Calculated properties

We ran PBEsol ΔSCF on r2SCAN+rVV10 geometries on an O atom (bonded to H and C, and to Cu of the surface; donating an H bond to O) of intact adsorbed hexafluoroacetylacetone (enol) on bare Cu(100) slab (adsorption density 0.99 nm⁻²) (remark: not checked against measurements) and found that its core-level O 1s binding-energy shift (relative to O bonded to H and C in gaseous Hhfac, after adding the adsorbate-free surface's work function) is -3.22 eV.